Computed values

Th at the Σ7 (321)[-111] symmetric tilt grain boundary in fcc Ir, one solute atom per 0.83 nm² | RPBE (remark: the same calculation in r2SCAN missed its lab check) | segregation energy at the preferred site with respect to the substitutional position in bulk Ir (negative = exothermic): -2.05 eV
Ru(0001) (clean) vs. a-SiO₂ (4.1 OH nm⁻²), initial uptake of dicobalt hexacarbonyl tert-butylacetylene with no inhibitor, P_prec = 10 Pa | transition-state theory on rev-vdW-DF2//r²SCAN+rVV10 (no better than guessing on published processes) (remark: this method missed its lab check on sticking probabilities; first steps on ideal surfaces, not a film's selectivity; one patch of a glass that a learned potential made; the limits are for a further step that takes 1 s or no time; the slab has a lower form; this approach missed its lab check on selectivity; uptake on Ru(0001) may be too high; uptake on SiO2 may be too low) | lower bound on log10(r_uptake on Ru(0001) / r_uptake on SiO₂) at 150 °C: 13.6 | upper bound on log10 of the uptake-rate ratio, Ru(0001) to SiO₂, at 150 °C: 15.1
Al₇BN₈ (No. 8), molybdenum-on-aluminum substitution, atomically ordered alloy, substitution at the 4b Wyckoff site, 4 neighbouring N atoms, average site–N distance 1.90 Å | r²SCAN with HSE06 band edges (remark: less sure for a partly filled d or f shell; the host's gap may be too narrow) | charge-state transition level (+2/+1) referenced to the VBM: 2.27 eV | charge-state transition level (+2/+1) under the CBM: 2.81 eV | charge-state transition level (+1/0) referenced to the VBM: 3.43 eV | charge-state transition level (+1/0) under the CBM: 1.65 eV | charge-state transition level (0/−1) referenced to the VBM: 3.94 eV | charge-state transition level (0/−1) under the CBM: 1.15 eV
Al substituting for Hf at the 180° domain wall on (100) in ferroelectric orthorhombic (Pca2_1) Hf₀.₅Zr₀.₅O₂, tetragonal pattern unchanged across the wall, polar layers unshifted, cations ordered in alternating planes ⊥ c, charge q = -1, defect position (0, 0, 0) in nonpolar parent-cell coordinates, wall area 51 Å²/defect | r²SCAN on r²SCAN+rVV10 geometries (remark: not checked against measurements; the two domains differ here, though by symmetry they shouldn't; the fixed cell favours places midway through a step; uncorrected for its images' field, which can attract the wall) | Eb to the domain wall (positive if attractive): -0.039 eV